[HISS+SOC] ordered NbS0.5Se0.5Te (P3m1, no. 156): average DOS within approximately ±0.4 eV of the Fermi level = 0.466 states/eV per atom
[DFT (PBEsol)] HgCd2Te3 (Cm, no. 8), at the lattice parameters of HgZn2Te3: average nearest-neighbor distance ⟨dNN⟩ = 2.686 angstrom, mean bond length between the Cd site and its 4 nearest neighbours = 2.685 angstrom
[DFT (LDA)] KBaAs (F-43m, no. 216) (remark: doubtful): directional harmonic mean hole mass ⟨1/mh*⟩⁻¹ = 1.065 m_0
[DFT (r2SCAN)] CdTiN2 (Pna2_1, no. 33): ρ_calc = 5.576 g/cm³, average nearest-neighbor distance ⟨dNN⟩ = 2.006 angstrom, unit cell dimension a = 5.864 angstrom, cell length b = 6.930 angstrom, length of lattice vector c = 5.519 angstrom, mean bond length between the Cd site and its 4 nearest neighbours = 2.279 angstrom
[DFT (PBEsol)] Ir7RhNi2 (P3m1, no. 156): average DOS within approximately ±0.2 eV of the Fermi level = 1.376 states/eV per atom
[LAK] Zr2RuPt3Si4 (P-4m2, no. 115), at p = 15 GPa: calculated VBM–CBM gap = 0.00 eV
[DFT (PBEsol)] epsilon-Ti2N (P42/mnm), +2.4% biaxial strain in the (110) plane: calculated VBM–CBM gap = 0.00 eV
[DFT (r2SCAN)] rock-salt SrS (Fm-3m, no. 225): electron effective mass = 0.42 m_0
[DFT (PBEsol)] FePt6Ni (P4/mmm, no. 123): unit cell dimension a = 3.840 angstrom, length of lattice vector c = 7.655 angstrom, ρ_calc = 18.90 g/cm³, average nearest-neighbor distance ⟨dNN⟩ = 2.709 angstrom, minimum first-shell distance around Fe = 2.708 angstrom, maximum distance from Fe to its first-shell neighbors = 2.715 angstrom
[WC] PbLiSeF (P4/nmm, no. 129): E_form = -1.43 eV/atom
[PET-OMat-S (machine-learned potential)] Na2AgAuSe2 (P-6m2, no. 187): E_form = -0.57 eV/atom
[PET-OMat-S (machine-learned potential)] La6In2N (Fm-3m, no. 225) (remark: without LO-TO splitting): highest Γ-point phonon frequency = 274 cm^-1
[PET-OMat-S (machine-learned potential)] Cu2Fe2TeO6 (C2/m, no. 12): lowest zone-center optical phonon frequency (negative if imaginary) = 50.20 cm^-1
[GFN1-xTB (tight binding)] ZrS3 (P2_1/m, no. 11), +2.25% shear, axes [001] and [010] (remark: doubtful: it relaxed to a cell whose proportions differ from the given one's by over 8%): electron effective mass = 0.88 m_0
[hybrid DFT (HSE06)] LiLaS2 (R-3m, no. 166): calculated VBM–CBM gap = 3.01 eV
[HSE12] YFeCd5 (P4/mmm, no. 123), -1.6% (110) biaxial strain (remark: not the ground state): average DOS within approximately ±0.4 eV of the Fermi level = 0.401 states/eV per atom, maximum spin magnetic moment on a single atom = 3.181 μ_B